Calculated properties

Calculations on the gas-phase dissociative electron attachment e⁻ + Hf(SiH3)4 → Hf(SiH3)3 + SiH3⁻ with B2GP-PLYP-D3(BJ)//ωB97X-D3(BJ) (remark: not checked against measurements) yield a thermochemical threshold energy at 0 K of 1.34 eV.
With HSE06, we obtain for a fluorine-for-nitrogen substitution (F_N) in GaN (ground-state structure at each charge state q) (remark: not checked against measurements) a lowest principal value of the elastic dipole (positive if it expands the crystal) (charge +2, Fermi level at the valence band top) of 4.9 eV, a middle principal value of the elastic dipole (positive if it expands the crystal) (charge +2, Fermi level at the valence band top) of 10.4 eV and a highest principal value of the elastic dipole (positive if it expands the crystal) (charge +2, Fermi level at the valence band top) of 10.4 eV.
Calculations on an isolated slab with 6 metal-atom layers built from bulk ferroelectric Pca21 HfO2 in the (001) orientation (polar c axis, 1×2 supercell, 3 OH⁻ adsorbed on the positive surface and as many H⁺ on the negative surface per 52 Å² cell) with one-shot HSE06 on r2SCAN+rVV10 orbitals and geometries (remark: not checked against measurements; includes the effect of the field from its faces' net charge; rough, as the bare film leaves this phase) yield an energy change from the bare film (per pair of charges put on the faces, taking up H2O, negative if favorable) of -1.254 eV.
Calculations on the reaction Hf(MeCp)2Me(OMe) → Hf(MeCp)2(OMe)* + Me* (Hf(MeCp)2Me(OMe) = methoxo(methyl)bis(methylcyclopentadienyl)hafnium) on amorphous Al2O3 with 7.2 OH per nm² (2.22 nm² cell) with ωB97M-V//r2SCAN+rVV10 (remark: r2SCAN+rVV10 missed its lab check on barriers; includes a rearrangement of the surface; one patch of a glass that a learned potential made; the slab has a lower form) yield an activation barrier (from the adsorbed state) of 1.19 eV.
With transition-state theory on r2SCAN+rVV10, we obtain for the reaction PhCOOH → C7H5O2* + H* (by O-H scission; PhCOOH = benzoic acid) on W(110) (clean surface) (1.13 nm² supercell, gas pressure 10 Pa) (remark: this method missed its lab check on sticking probabilities) a Arrhenius activation energy of the reaction from the adsorbed state (250 °C) of 0.28 eV, a log10 of the prefactor of the reaction from the adsorbed state in s⁻¹ (250 °C) of 13.1, a log10 of the rate constant of the reaction from the adsorbed state in s⁻¹ (250 °C) of 10.4, a log10 of the reverse rate constant in s⁻¹ (250 °C) of -3.5 and a log10 of the reaction probability per collision (250 °C) of 0.0.
With r2SCAN + Landauer transport, we obtain for Ta at the Σ3 (112)[1-10] symmetric tilt grain boundary in fcc Cu (substituting for Cu, 6.39 solute atoms per nm²) (remark: this method missed its lab check on pure metals' clean boundaries; the solute changed the boundary's structure; may not be converged) a specific resistance added to the clean boundary's of 0.486 fΩ m², a specific resistance of 0.591 fΩ m², a mean electron reflection probability of 40.0 % and a Landauer conductance per area of 0.6762 ×10¹⁵ S/m².
With one-shot HSE06 on r2SCAN+rVV10 orbitals and geometries, we obtain for a free-standing (001) film of 4 cation layers cut from monoclinic (P21/c) Hf0.5Zr0.5O2 (Hf and Zr in alternate planes, with 2 H2O taken up on each face per 27 Å² cell) (remark: not checked against measurements; sensitive to the arrangement of H; the k-mesh can miss a band edge) an ionisation energy (face with the higher vacuum level) of 7.30 eV, an ionisation energy (face with the lower vacuum level) of 7.12 eV, an electron affinity (face with the higher vacuum level) of 1.63 eV, an electron affinity (face with the lower vacuum level) of 1.45 eV and a theoretical band gap (counting any surface states) of 5.67 eV.
Calculations on B and Gd co-doped wurtzite AlN (16.7% and 16.7% of cation sites, respectively) (relaxed lattice parameters and positions (zero stress), one Al32B8Gd8N48 SQS, no configurational averaging) with HSE06 yield a static permittivity perpendicular to c (at fixed strain) of 10.86 and a static permittivity along c (at fixed strain) of 13.14.
Calculations on BaAl2Ge2 (I4/mmm) (r2SCAN structure) with r2SCAN yield a product ρλ of resistivity and mean free path (constant mean free path, along a) of 51.9 ×10⁻¹⁶ Ω m², a product ρλ of resistivity and mean free path (constant mean free path, along c) of 59.7 ×10⁻¹⁶ Ω m² and a product ρλ of resistivity and mean free path (constant mean free path, from the conductivity's mean over directions) of 54.2 ×10⁻¹⁶ Ω m².
With r2SCAN on r2SCAN+rVV10 geometries, we obtain for a Si atom (bonded to 3 H and N) of intact adsorbed trisilylamine on bare Pnma-NiSi(010) (shortest cell edge along b) (adsorbed at an areal density of 0.89/nm²) (remark: the thin slab distorts; the surface is metastable, as it has a lower form; partly dissociated, with a bond stretched by over 18%; at best metastable, as a reacted form is lower) a Bader charge of Si (ground state) of 2.69 e, a Bader charge of Si (with the core hole, counting its charge) of 1.84 e and an adsorbate's gain of Bader electrons with the core hole (which overstates the charge transfer) of 0.64.
With transition-state theory on rev-vdW-DF2//r2SCAN+rVV10, we obtain for the reaction N-H* + Hf(NMe2)4 → N-Hf(NMe2)3* + HNMe2 (Hf(NMe2)4 = tetrakis(dimethylamido)hafnium) on a-Si3N4 surface at coverages of 4.3 nm⁻² for F and 4.3 nm⁻² for NH (1.16 nm² supercell, gas pressure 10 Pa) (remark: this method missed its lab check on sticking probabilities; crowded by its periodic images; its edge-sharing tetrahedra may be unusually reactive; one patch of a glass that a learned potential made; the slab has a lower form; with estimated vibrations) a Arrhenius activation energy of the reaction from the adsorbed state (250 °C) of 0.45 eV, a log10 of the rate constant of the reaction from the adsorbed state in s⁻¹ (250 °C) of 7.6, a log10 of the reverse rate constant in s⁻¹ (250 °C) of 3.9 and a log10 of the reaction probability per collision (250 °C) of -4.4.
Calculations on the reaction O-SiH2(NEt2)* + NH2 → O-SiH(NEt2)* + NH3 (hydrogen abstraction by a radical; following O-H* + SiH2(NEt2)2 → O-SiH2(NEt2)* + HNEt2; the grafted Si is bonded to one O of the surface) on α-cristobalite SiO2(101) surface with 4.9 single silanol groups/nm² (1.63 nm² supercell) with HSE06-D3(BJ)//r2SCAN+rVV10 (remark: not checked against measurements; depends by tenths of an eV on whether the radical is hydrogen-bonded; depends on whether the radical takes a hydrogen bond) yield an activation barrier (from the adsorbed state) of 0.10 eV, a transition-state energy (relative to the separated reactants) of -0.29 eV, a reverse barrier (from the adsorbed products) of 1.08 eV and an overall barrier (largest rise from any state to a later one, desorption included) of 0.55 eV.